Computed values

We ran DFT (r2SCAN) on an O atom (bonded to 3 Ga at 1.82 to 2.08 Å) in a-In-Ga-O (cation ratio In:Ga = 1:5) (quenched, defect-free, sample ID 2) (remark: such values missed their lab check; a learned potential made the glass) and found that its ¹⁷O quadrupole coupling constant (C_Q) is -4.46 MHz and its quadrupolar asymmetry parameter η_Q is 0.40.